DFT results

compound & symmetry & case & functional & E_surf [J m⁻²] \\
\hline
sinhalite (MgAlBO4) & - & (121) surface plane & r2SCAN & 1.63 \\
Hf2TiO6(010) slab & Pbcn, orthorhombic & - & r2SCAN & 1.31 \\
Y2CuGe3(111) slab & Fmmm, orthorhombic & - & r2SCAN+rVV10 & 1.05 \\
Sr2CuGeSi2 & Fmmm & (110) surface & r2SCAN & 0.98 \\